Crystal; Space group; Theory; Result
CuSc₂Se₄; Fd3̄m; Boltzmann equation in r2SCAN+rVV10; "off-diagonal fraction κ_OD/κ_L at 300 K (BTE, r2SCAN) 3.00 %; average phonon broadening relative to mode frequency at 300 K from the BTE with the r2SCAN functional 1.20 %"
Sc₃InS₆; R3; Boltzmann equation in r2SCAN; "off-diagonal fraction κ_OD/κ_L at 300 K (BTE, r2SCAN) 10.09 %; ratio of κ_L in the most conductive direction to that in the least conductive at 300 K (Boltzmann transport, r²SCAN) 1.14; lattice thermal conductivity along the least conductive direction at 300 K (BTE, r2SCAN) 2.73 W/(m K); average phonon broadening relative to mode frequency at 300 K from the BTE with the r2SCAN functional 2.32 %; orientation-averaged phonon thermal conductivity at 300 K from r²SCAN Boltzmann transport calculations 2.86 W/(m K); mean phonon thermal conductivity κ_ph at 300 K and 50 nm grain size calculated with the r2SCAN functional 1.6 W/(m K)"
MgNb2O6; Pbcn; Boltzmann equation in r2SCAN; "off-diagonal fraction κ_OD/κ_L at 300 K (BTE, r2SCAN) 10.22 %; ratio of κ_L in the most conductive direction to that in the least conductive at 300 K (Boltzmann transport, r²SCAN) 1.65; lattice thermal conductivity along the least conductive direction at 300 K (BTE, r2SCAN) 4.95 W/(m K); average phonon broadening relative to mode frequency at 300 K from the BTE with the r2SCAN functional 1.66 %; isotropic average of the lattice thermal conductivity at 300 K at the r2SCAN level 6.1 W/(m K)"
CsMgAlF6; Imma; Boltzmann equation in r2SCAN+rVV10; "off-diagonal fraction κ_OD/κ_L at 300 K (BTE, r2SCAN) 19.91 %; ratio of κ_L in the most conductive direction to that in the least conductive at 300 K (Boltzmann transport, r²SCAN) 1.48; lattice thermal conductivity along the least conductive direction at 300 K (BTE, r2SCAN) 2.07 W/(m K); average phonon broadening relative to mode frequency at 300 K from the BTE with the r2SCAN functional 2.59 %; r²SCAN+rVV10 κ_l,avg at T = 300 K 2.53 W/(m K)"
BiGaS₃; P2₁/m; Boltzmann equation in r2SCAN+rVV10; "off-diagonal fraction κ_OD/κ_L at 300 K (BTE, r2SCAN) 4.03 %; ratio of κ_L in the most conductive direction to that in the least conductive at 300 K (Boltzmann transport, r²SCAN) 6.73; lattice thermal conductivity along the least conductive direction at 300 K (BTE, r2SCAN) 0.96 W/(m K); average phonon broadening relative to mode frequency at 300 K from the BTE with the r2SCAN functional 2.76 %; orientation-averaged phonon thermal conductivity at 300 K from r²SCAN Boltzmann transport calculations 3.19 W/(m K)"
CuInSnS₄ thiospinel; Imma; Boltzmann equation in r2SCAN+rVV10; "off-diagonal fraction κ_OD/κ_L at 300 K (BTE, r2SCAN) 4.27 %; ratio of κ_L in the most conductive direction to that in the least conductive at 300 K (Boltzmann transport, r²SCAN) 1.27; lattice thermal conductivity along the least conductive direction at 300 K (BTE, r2SCAN) 4.28 W/(m K); mode-averaged phonon linewidth normalized by frequency at 300 K in r2SCAN with van der Waals corrections 2.3 %; orientation-averaged phonon thermal conductivity at 300 K from r²SCAN Boltzmann transport calculations 4.96 W/(m K)"
chalcopyrite BeSiAs2; I-42d; Boltzmann equation in r2SCAN+rVV10; "off-diagonal fraction κ_OD/κ_L at 300 K (BTE, r2SCAN) 0.34 %; ratio of κ_L in the most conductive direction to that in the least conductive at 300 K (Boltzmann transport, r²SCAN) 1.02; lattice thermal conductivity along the least conductive direction at 300 K (BTE, r2SCAN) 126.28 W/(m K); average phonon broadening relative to mode frequency at 300 K from the BTE with the r2SCAN functional 0.20 %; r²SCAN+rVV10 κ_l,avg at T = 300 K 127.09 W/(m K)"
In2SbP; I-42d; Boltzmann equation in r2SCAN; "off-diagonal fraction κ_OD/κ_L at 300 K (BTE, r2SCAN) 0.78 %; ratio of κ_L in the most conductive direction to that in the least conductive at 300 K (Boltzmann transport, r²SCAN) 1.04; lattice thermal conductivity along the least conductive direction at 300 K (BTE, r2SCAN) 13.51 W/(m K); average phonon broadening relative to mode frequency at 300 K from the BTE with the r2SCAN functional 0.61 %; isotropic average of the lattice thermal conductivity at 300 K at the r2SCAN level 13.9 W/(m K)"
CdZn₄O₅; I4̄m2; Boltzmann equation in r2SCAN; "off-diagonal fraction κ_OD/κ_L at 300 K (BTE, r2SCAN) 1.49 %; ratio of κ_L in the most conductive direction to that in the least conductive at 300 K (Boltzmann transport, r²SCAN) 2.23; lattice thermal conductivity along the least conductive direction at 300 K (BTE, r2SCAN) 8.51 W/(m K); average phonon broadening relative to mode frequency at 300 K from the BTE with the r2SCAN functional 0.95 %; isotropic average of the lattice thermal conductivity at 300 K at the r2SCAN level 15.5 W/(m K)"
Hf₂TiO₆; P4₂/mnm; Boltzmann equation in r2SCAN; "off-diagonal fraction κ_OD/κ_L at 300 K (BTE, r2SCAN) 7.52 %; ratio of κ_L in the most conductive direction to that in the least conductive at 300 K (Boltzmann transport, r²SCAN) 1.17; lattice thermal conductivity along the least conductive direction at 300 K (BTE, r2SCAN) 7.17 W/(m K); average phonon broadening relative to mode frequency at 300 K from the BTE with the r2SCAN functional 3.16 %; orientation-averaged phonon thermal conductivity at 300 K from r²SCAN Boltzmann transport calculations 7.57 W/(m K); mean phonon thermal conductivity κ_ph at 300 K and 20 nm grain size calculated with the r2SCAN functional 3.74 W/(m K)"
NaLuO₂; R3̄m; Boltzmann equation in r2SCAN; "off-diagonal fraction κ_OD/κ_L at 300 K (BTE, r2SCAN) 1.54 %; ratio of κ_L in the most conductive direction to that in the least conductive at 300 K (Boltzmann transport, r²SCAN) 2.74; lattice thermal conductivity along the least conductive direction at 300 K (BTE, r2SCAN) 5.05 W/(m K); average phonon broadening relative to mode frequency at 300 K from the BTE with the r2SCAN functional 2.40 %; isotropic average of the lattice thermal conductivity at 300 K at the r2SCAN level 10.9 W/(m K)"
NdNbO₄ (neodymium niobate); C2/c; Boltzmann equation in r2SCAN; "off-diagonal fraction κ_OD/κ_L at 300 K (BTE, r2SCAN) 11.15 %; ratio of κ_L in the most conductive direction to that in the least conductive at 300 K (Boltzmann transport, r²SCAN) 1.43; lattice thermal conductivity along the least conductive direction at 300 K (BTE, r2SCAN) 3.03 W/(m K); average phonon broadening relative to mode frequency at 300 K from the BTE with the r2SCAN functional 2.73 %; orientation-averaged phonon thermal conductivity at 300 K from r²SCAN Boltzmann transport calculations 3.64 W/(m K); mean phonon thermal conductivity κ_ph at 300 K and 20 nm grain size calculated with the r2SCAN functional 2.27 W/(m K)"